Simulation summary

cobalt aluminide (R-3m), (10-10) slab, film thickness 6.3 Å by DFT-PBE => mean nearest-neighbour distance 2.429 Å, distance between the top and bottom atomic planes of the slab 5.105 Å, minimum atomic pair distance r_min 2.413 Å
zinc-blende SiGe (F-43m), (110) slab, film thickness: 3.9 Å, termination: H by optB88-vdW => IP 5.12 eV
Zn3SSeTe (P3m1), Bi_S (site 2 of 2), substituted fraction x = 1/6 by DFT (LDA) (remark: doubtful: it includes the strain energy of another functional's geometry) => ΔE_sub 3.13 eV
Mg2Cd2HgTeSe4 (C2), (100) slab, film thickness 4.8 Å by DFT-r2SCAN => specific surface energy 0.60 J m-2